Calculated properties

ordered SrHf0.5Ti0.5O3 (space group P4/mbm, tetragonal) was studied in PBEsol, where its energy relative to the I4/m order equals 0.183 meV/atom.
Within r2SCAN, Sr2ZrSnO6 (space group P4/mbm) (remark: doubtful: it includes the strain energy of another functional's geometry) is found to have an energy relative to the I4/m order of 9.929 meV/atom.
SnTiSr2O6 (space group P4/mbm, tetragonal) was studied in LDA (remark: doubtful: it includes the strain energy of another functional's geometry), where its energy relative to the I4/m order equals -2.093 meV/atom.
Within LDA, Sr2GaTaO6 (space group P4/mbm) (remark: doubtful: it includes the strain energy of another functional's geometry) is found to have an energy relative to the I4/m order of 25.55 meV/atom.